r2SCAN gives NaPd₂AuSi₂ (010) [Imma] a surface energy of 0.8 J/m².
r2SCAN predicts that Y₂AsBr₂ (0001) [P3̄m1] has a surface energy of 0.0 J/m².
r2SCAN+rVV10 predicts that CClF₃ (221) [Cmc2₁] has a surface energy of 0.1 J/m².
HSE06 predicts that LaTiSbO6 [P312] (temperature: 300) has a lattice thermal conductivity in its best direction at 300 K by the Boltzmann equation in HSE06 of 5.74 W/(m K), a mean lattice thermal conductivity with one isotope of each element at 300 K by the Boltzmann equation in HSE06 of 5.31 W/(m K), a share of the heat-carrying phonons' scattering that is by four-phonon collisions at 300 K by the Boltzmann equation in HSE06 of 5.2 %, a free path beyond which half of the heat is carried at 300 K by the Boltzmann equation in HSE06 of 21.1 nm, a lattice thermal conductivity along a at 300 K by the Boltzmann equation in HSE06 of 5.74 W/(m K) and a lattice thermal conductivity along b at 300 K by the Boltzmann equation in HSE06 of 5.74 W/(m K).
r2SCAN+rVV10 predicts that Hf₂ZrN₄ (302) [Pnma] has a surface energy of 2.2 J/m².
r2SCAN predicts that the (110) surface of MgAl2S4 [Fd-3m] (remark: may be polar) has a surface energy of 0.8 J/m².
r2SCAN gives GeSi₂O₆ [C2] a bulk modulus of 42 GPa.
HSE06 predicts that Hg₂CdS₃ [Cc] has a calculated band gap of 0.9 eV.
isotropic Eliashberg theory in r2SCAN predicts that CsCl-type RuGa has a superconducting temperature by isotropic Eliashberg theory in r2SCAN, with any correction for spin-orbit coupling of 1.1 K.
HSE06 gives HgIn₂GeAs₄ [I4̄2m] a calculated band gap of 0.0 eV.
r2SCAN predicts that BaSb2B2O7 [R32] has a density of 5.16 g/cm³, an energy above competing phases of 8 meV/atom and a cohesive energy of 5.56 eV/atom.
Meep, on r2SCAN predicts that HfNbFe₄ [F4̄3m] has a wire-grid extinction ratio at 248 nm of 27.6 dB and a wire-grid transmittance at 248 nm of 49 %.
r2SCAN+rVV10 gives Au₂InGa₂ [P6₃/mmc] a plasma frequency along a of 7.31 eV, a plasma frequency along b of 7.31 eV, a plasma frequency along c of 4.61 eV and a highest plasma frequency of any direction of 7.31 eV.
r2SCAN predicts that CaAs2O6 [P42/mnm] has a volume of 11 Å³ per atom.
r2SCAN gives CaSb₃O₇ [Pnma] a spin polarisation of the current, negative for the minority spin of 0.00 %, a lowest plasma frequency of any direction of 0.64 eV, a highest plasma frequency of any direction of 2.06 eV, a resistivity times mean free path of 54.8 10⁻¹⁶ Ω m², a resistivity times mean free path, along the best axis of 28.2 10⁻¹⁶ Ω m² and a resistivity times mean free path, along the worst axis of 255.6 10⁻¹⁶ Ω m².
Boltzmann equation in r2SCAN+U, with O's mass set to 4 gives spinel Ni₂GeO₄ (temperature: 300, grain: 50, mass of: O, mass: 4.0) (remark: without scattering by spins) a mean lattice thermal conductivity at 300 K by the Boltzmann equation in r2SCAN+U, with one element's mass changed of 65.96 W/(m K), a lattice thermal conductivity in its best direction at 300 K by the Boltzmann equation in r2SCAN+U, with one element's mass changed of 65.96 W/(m K), a lattice thermal conductivity in its worst direction at 300 K by the Boltzmann equation in r2SCAN+U, with one element's mass changed of 65.96 W/(m K), a ratio of the best direction's lattice thermal conductivity to the worst's at 300 K by the Boltzmann equation in r2SCAN+U, with one element's mass changed of 1.00, a mean lattice thermal conductivity with one isotope of each element at 300 K by the Boltzmann equation in r2SCAN+U, with one element's mass changed of 80.08 W/(m K) and a lattice thermal conductivity along a at 300 K by the Boltzmann equation in r2SCAN+U, with one element's mass changed of 65.96 W/(m K).
r2SCAN gives Mn₃Fe (101) [P4/mmm] a surface energy of 2.1 J/m².
r2SCAN+rVV10 gives defect chalcopyrite CdAl₂Se₄ [I4̄] an energy of formation of -1.0 eV per atom.
Meep, on r2SCAN gives Mg₄CoCu₃ [Pmm2] a wire-grid extinction ratio at 248 nm of 14.0 dB and a wire-grid transmittance at 248 nm of 43 %.
r2SCAN+D4 gives TiSeCl [Pnma] a volume of 22 Å³ per atom.
vdW-DF-cx predicts that W2N3 [P63/mmc] has an energy of formation of -0.3 eV per atom.
r2SCAN+rVV10 gives Bi₂GeSe₄ [R3m] an energy of formation of -0.3 eV per atom.
r2SCAN predicts that Zr₃WN₆ [Iba2] has a shear modulus of 91 GPa and a Young's modulus of 229 GPa.
r2SCAN+rVV10 gives half-Heusler TiPtSn [F4̄3m] a shear modulus of 64 GPa and a Young's modulus of 169 GPa.